First-principles data

Lu-doped layered hexagonal AlN (8.33% of cation sites, layers held flat), clamped to the wurtzite phase's (0001) plane at +1% biaxial strain, one quasi-random Al44Lu4N48 cell | LDA (remark: not checked against measurements) | a: 3.171 angstrom | cell parameter c: 4.367 angstrom
an extra La atom in hydrogenated amorphous silicon, with 10% H, mean over cells' lowest sites | PBEsol on r2SCAN geometries (remark: not checked against measurements; a learned potential made the glass; this method may prefer other sites) | (3+/+) charge transition level above the VBM: 0.01 eV
SiH$_{2}$I(ads) → SiHI(ads) + H(ads) on Si-terminated Mo$_{5}$Si$_{3}$(110) | harmonic transition-state theory on optB88-vdW//rev-vdW-DF2 (remark: the same calculation in rev-vdW-DF2 missed its lab check on barriers) | log10(k$_{f}$/s⁻¹) at 200 °C: 6.0 | log10(k$_{f}$/s⁻¹) at 300 °C: 7.3 | log10(k$_{f}$/s⁻¹) at 400 °C: 8.2 | log10 of the reverse rate coefficient in s⁻¹ per surface site at 300 °C, for unit coverages of the reacting species: 6.0
bcc V | RPBE (remark: not checked against measurements) | total EPC strength λ: 1.47 | electron–phonon transport coupling parameter: 1.41 | ω$_{ln}$ (log-averaged phonon frequency): 16.9 meV; vs observed: electron–phonon coupling constant = 0.6 (empirical, from tunnelling, Tc and specific heat)